Simulation summary

compound & system & theory & result \\
\hline
polar orthorhombic Hf$_{0.5}$Zr$_{0.5}$O$_2$ (space group 29) with a cation-site Ge fraction of 6.25% & Hf$_{15}$Zr$_{15}$Ge$_2$O$_{64}$ SQS supercell, one configuration, matched to the polar phase's (111) plane at +1% biaxial strain, own lowest-energy orientation & r2SCAN+rVV10 & effective coordination number of Ge 5.6; mean bond length of Ge 1.923 Å; effective coordination number of Hf 6.4; mean bond length of Hf 2.120 Å; effective coordination number of Zr 6.5; mean bond length of Zr 2.141 Å \\
monoclinic ZrO$_2$, space group P21/c, with Ge substituted on 6.25% of the cation sublattice & Zr$_{30}$Ge$_2$O$_{64}$ SQS supercell, one configuration, matched to the polar phase's (001) plane at -1% biaxial strain, own lowest-energy orientation & r2SCAN+rVV10 & effective coordination number of Ge 5.7; mean bond length of Ge 1.927 Å; effective coordination number of Zr 6.6; mean bond length of Zr 2.131 Å; effective coordination number of O 3.3; mean bond length of O 2.115 Å \\